IrV$_{3}$O$_{9}$ (space group P6$_{3}$/mmc) was studied in r²SCAN+U, where its formation energy equals -2.02 eV/atom.

Within HSE06 hybrid DFT, NaSr$_{4}$GaAs$_{2}$Te$_{3}$ (space group P2$_{1}$/c) is found to have a computed band gap of 1.90 eV.

Within r2SCAN meta-GGA, VFe$_{3}$Co$_{4}$ (space group R$\bar{3}$m) is found to have a highest magnetic moment on any atom of 3.13 μ_B, a J$_{s}$ of 2.05 T, a magnitude of the spin polarisation of the Fermi-level density of states of 20 % and a min(E$_{non}$-FM) − E$_{FM}$ of 46.4 meV per magnetic atom.

Ni$_{3}$InGeS$_{2}$ (space group R$\bar{3}$m) was studied in r2SCAN meta-GGA, where its mean atomic volume equals 15.0 Å³/atom.

MoCd$_{8}$As$_{15}$ (space group P1) was studied in HSE06 hybrid DFT, where its computed direct gap E$_{g}$^dir equals 0.87 eV.

Within RPBE, Ba$_{3}$O$_{2}$Te (space group Immm) (remark: −0.20 eV on another face) is found to have a RPBE adsorption energy of H of 0.12 eV.

A dilute O solute in Tb5ZrN6 (space group C2/m) was studied in r2SCAN meta-GGA, where its solution energy of O on the N site equals -6.64 eV, its E$_{sol}$(O_N) at the solubility limit equals 0.23 eV and its change in supercell volume on replacing one nitrogen atom with oxygen equals -1.2 Å^3.

Ni$_{6}$Ge$_{3}$Sb (space group Amm2) was studied in r2SCAN meta-GGA, where its crystallographic density D$_{x}$ equals 8.76 g/cm³, its E$_{compound}$ − E$_{competing}$ phases equals 6 meV/atom, its cohesive energy equals 4.47 eV/atom and its DOS at E$_{F}$ equals 0.57 per eV per atom.